Computed values

PH4Br (P4/nmm) by r2SCAN+D3(BJ) => calculated minimum direct band gap 4.773 eV